First-principles data

* unsupported (111) nanosheet comprising 5 cationic layers of orthorhombic Pbcn-ZrO2, indexed in a 5.0 × 5.6 × 5.2 Å basis, double-sided replacement of oxygen with NH, 2 per side per 48 Å² cell: r²SCAN+rVV10 (remark: the same calculation in HSE06 missed its lab check; the Pbcn crystal isn't quite a minimum; it may have no barrier to the lower form; sensitive to the arrangement of H; only metastable; the k-mesh can miss a band edge) ionisation energy from the bulk band edge (mean of both faces) 7.21 eV
* Zr2Si (I4/mcm), Zr vacancy: PBEsol + defect scattering theory (remark: not checked against measurements; it's magnetic in only some functionals) direction-averaged residual resistivity per atomic percent in the dilute limit 81.8 μΩ cm per at.%
* gas-phase reaction GeH3(NEt2) → GeH3(NHEt) + C2H4: transition-state theory on ωB97M(2)//PBE0-D3(BJ) (remark: not checked against measurements) decadic logarithm of k∞ in s⁻¹ at a temperature of 200 °C -16.7, decadic logarithm of k∞ in s⁻¹ at a temperature of 300 °C -11.4, decadic logarithm of k∞ in s⁻¹ at a temperature of 400 °C -7.7
* amorphous HfO2 with 6.7 OH/nm², trimethylgallium adsorbed, slab cell with a surface area of 1.19 nm²: HSE06-D3(BJ)//r²SCAN+rVV10 (remark: not checked against measurements; one patch of a glass that a learned potential made) E_ads of the molecule (negative = bound) -1.23 eV
* OH-terminated α-cristobalite SiO2(101) with 4.9 single Si-OH groups per nm², band of the O-H stretch of hydrogen-bonded OH bonded to Si (one mode per cell) at the reacting site after the step O-HfCl3* + H2O → O-HfCl2(OH)* + HCl (earlier: HfCl4 binds at O-H and loses Cl as HCl), A_cell = 1.6 nm²: PBEsol (remark: not checked against measurements; the product may have lower forms; rough, from few k-points) IR intensity per cell summed over both in-plane directions 1700 km/mol
* an isolated pair of neutral Al and Cr atoms, lowest electronic state found, head-on collision, by centre-of-mass energy: scalar-relativistic MP2 (remark: not checked against measurements) r_min at 1 eV 1.950 angstrom, r_min at 3 eV 1.772 angstrom, r_min at 300 eV 0.656 angstrom, r_min at 1000 eV 0.4324 angstrom, r_min at 3000 eV 0.2831 angstrom
* Co/Si-terminated CoSi2(110) slab with F substituted for one of its top-layer Si atoms, F moves off-site on relaxation: r²SCAN+rVV10 on rescaled rev-vdW-DF2 geometries (remark: the same calculation in rev-vdW-DF2 missed its lab check on pure metals) E_f(F_Si) vs. HF(g) − 0.5 H2(g) and solid Si 0.24 eV, impurity segregation energy, E(this site) − E(same site type 3.8 Å deep) -2.89 eV
* H-passivated Si(100)-2×1 with each dimer atom bonded to one H, reaction HfCp2Cl2 → Hf(C5H5)2Cl* + Cl* (opening one of the surface's Si-Si bonds; HfCp2Cl2 = dichlorobis(cyclopentadienyl)hafnium), 1.18 nm² surface unit cell, gas-phase pressure of 10 Pa: transition-state theory on r²SCAN+rVV10 (remark: this method missed its lab check on sticking probabilities; a lower path may exist; the product can fall back, so it assumes a further step that takes 1 s; the saddle may be that of another motion; with estimated vibrations) log10 of net reaction events per site per second at 150 °C, disregarding competing reactions -22.6, log10 of net reaction events per site per second at 250 °C, disregarding competing reactions -18.6, log10 of net reaction events per site per second at 350 °C, disregarding competing reactions -16.8, log10 of net reaction events per site per second at 450 °C, disregarding competing reactions -16.5
* N on O's site in amorphous InGaZnO4, at an O site originally bonded to Ga at 1.89 Å, Zn at 1.95 Å, In at 2.12 Å, Fermi level at the conduction band minimum, against ½N2 and ½O2: DD-PBE0 (remark: a learned potential made the glass; not checked against measurements, and a related check on crystals missed; one site in one model; includes a lasting rearrangement of the glass) charged-state formation energy (q = +1) 6.12 eV
* Rh (#225), freestanding 0.67 nm (110) film, 5 atomic planes, ordered array of 9.8 F adatoms per nm² on the upper surface: RPBE on rescaled r²SCAN geometries (remark: not checked against measurements) surface binding energy per adsorbed F atom with respect to ½ F2 (negative if favourable, not ZPE-corrected) -2.29 eV
* corundum (Al2O3), V_{Al}-N_{O} complex, charge -3, spin 1/2, about C1 symmetry, nucleus: O with 4 Al at 1.84 to 1.99 Å, 2.62 Å from the atom with the most spin: HSE06 local p-channel spin population (PAW-sphere projection) 0.030 electrons
* 180° domain wall on (010) in ferroelectric orthorhombic Pca2_1 ZrO2 with Si substituted for Zr at the wall, tetragonal motif maintained across the boundary, polar layers not offset, defect with charge 0 at (0, 0, 0) in the paraelectric parent cell, 54 Å² of boundary per defect: r²SCAN+rVV10 (remark: not checked against measurements; the defect partly reverses its neighbours) magnitude of ΔE between the domains on either side of the wall 0.000 eV
* bare Mo(110), C atom (bonded to H and 2 C, and to 3 Mo of the surface) of intact adsorbed HfCp2Me2, coverage 0.89 per nm²: r²SCAN ΔSCF on r²SCAN+rVV10 geometries (remark: its lab check passed, but had no case like this; partly dissociated, with a bond stretched by over 18%; at best metastable, as a reacted form is lower) Fermi-referenced C 1s XPS binding energy calibrated to a single measured peak 284.86 eV
* adsorbed P2 on Al-terminated θ-CuAl2(001): rev-vdW-DF2 (remark: the surface itself rearranges; some starts fell apart, so it may be short-lived) net adsorbate charge (Bader partitioning of the electron density) -2.30 e, ΔΦ_ads at an area of 1.46 nm² per adsorbate 0.45 eV, highest-frequency harmonic mode of the adsorbate 390 1/cm
* Ag1 Pt5 Si1 (#123): r2SCAN (remark: not checked against measurements) Si p-orbital share of the PDOS at E_F 6 %
* gaseous SiH3(OMe), name: methoxysilane: ωB97X-D3(BJ) widest H–Si–O angle 111 °
* polar orthorhombic (Pca2_1) Hf0.5Zr0.5O2, Y on 6.25% of cation sites, compensating O vacancies on 1.56% of O sites, uncompensated O vacancies on 3.12% of O sites, σ = 0, Hf15Zr15Y2O61 SQS (one configuration), homogeneous P reversal through Pbcm, O anions traversing the metal planes: PBEsol (remark: not checked against measurements) activation barrier for ferroelectric switching 143.7 meV per formula unit, energy of the switched state relative to the initial state, with the dopant sites unchanged 15.4 meV per formula unit, spontaneous polarization P_s (half the switched charge along c) 66.1 μC/cm2
* O_i defect in amorphous In-Ga-Zn oxide, cation ratio In:Ga:Zn = 1:3:2, charge -2, as an oxide ion, with O bonded to Ga at 1.96 Å, Zn at 2.03 Å, Zn at 2.08 Å, In at 2.17 Å: r2SCAN (remark: a learned potential made the glass) harmonic frequency of the defect's highest localized mode with the host clamped 546 1/cm, net charge on that O (Bader partitioning) -1.32 e
* gaseous RhF2Cl, name: chlorodifluororhodium: B2GP-PLYP-D3(BJ)//ωB97X-D3(BJ) (remark: not checked against measurements; a ground state's spin is unsure) adiabatic electron affinity (EA_a) 3.61 eV, first VDE of the corresponding monoanion 4.03 eV
* CH2 adsorbed on bare NiAl(110), coverage 1.08 per nm², intact: r²SCAN+rVV10 (remark: this method missed its lab check) adsorbate binding energy E_b (more negative = stronger binding) -3.50 eV
* bare Cu(111), Br atom (bonded to Al) of intact adsorbed AlBr3, coverage 1.14 per nm²: r²SCAN+rVV10 bonded Br–Al distance 2.26 angstrom, Δz above the uppermost heavy atom of the adsorbate-free surface 3.8 angstrom
* H2 adsorbed on Ru(10-15) precovered with 2.4 (EtCp) per nm², 1.69 nm² cell: rev-vdW-DF2 (remark: it may split as it lands) net adsorbate charge (Bader partitioning of the electron density) -0.08 e, work function change upon adsorption, ΔΦ -0.03 eV, highest-frequency harmonic mode of the adsorbate 2241 1/cm
* polar orthorhombic (Pca21) HfO2 with Gd on 3.12% of the cation sites and Nb on 3.12% of the cation sites, σ = 0, one Hf30GdNbO64 SQS supercell, coherent polarization reversal with polar/spacer layer exchange: r2SCAN (remark: not checked against measurements; another path to the same state is lower) activation barrier for ferroelectric switching 58.3 meV per formula unit
* reaction Al(CH3)2ClF* + TaF4* → Ta(CH3)F4* + Al(CH3)ClF* on the Al-terminated Al3Ta(110) surface: harmonic transition-state theory on RPBE//rev-vdW-DF2 (remark: the saddle is only one stage's, and another may be higher; the barrier may be too low, as DFT didn't follow the whole path; DFT didn't follow the whole path) base-10 logarithm of the per-site forward rate constant in s⁻¹ at 200 °C and unit coverages -4.8, base-10 logarithm of the per-site forward rate constant in s⁻¹ at 300 °C and unit coverages -2.0, base-10 logarithm of the per-site forward rate constant in s⁻¹ at 400 °C and unit coverages -0.1, common logarithm of the rate constant of the back reaction in s⁻¹ per site, at 300 °C and unit coverages 1.6